pristine Ru(0001), ordered monolayer of the phosphonic acid C12H27O3P (R-PO(OH)2 → RPO3H* + ½ H2, R = dodecyl), coverage 3.97 molecules nm⁻², 1 per surface cell; rev-vdW-DF2 (remark: this kind of calculation missed its lab check; such tilts were far too large); tilt of the tails from the surface normal: 46 degrees